According to the study of a defect (r2SCAN, against HSE06's band edges), a H$_\text{i}$ center in thoreaulite (SnTa$_2$O$_6$) has a defect formation energy E$_f$ (E$_F$ at midgap, most favorable chemical potentials) of 1.17 eV.
According to the study of a defect (r2SCAN+rVV10, against HSE06's band edges), a H$_\text{i}$ center in Li1 Te2 Y1 (I4$_1$/amd, No. 141) has a defect formation energy E$_f$ (E$_F$ at midgap, most favorable chemical potentials) of 1.72 eV and a formation energy of H_i⁺ at the VBM relative to H$_2$ gas of 0.95 eV.